DFT results

When NbTiSiGe [#47] is calculated with optB88-vdW, the electronic density of states near the Fermi level (within about 0.4 eV) is 0.528 states/eV per atom.
When a free-standing 2D crystal of 10H-PbI$_{2}$ (2 layers thick) is calculated with PBE+D3, the IP is 6.34 eV.
We ran GGA-PBE on the (010) facet of Al$_{3}$PAs$_{2}$ [#9] (t$_{film}$ = 17.9 Å) (remark: doubtful: it includes the strain energy of another functional's geometry) and found that its specific surface energy is 0.83 J/m^2.
When the (10$\bar{1}$0) facet of AuCuSn$_{2}$ [#164] (t$_{film}$ = 14.7 Å) is calculated with r2SCAN+rVV10+SOC (remark: doubtful), the electronic density of states near the Fermi level (within about 0.2 eV) is 0.371 states/eV per atom.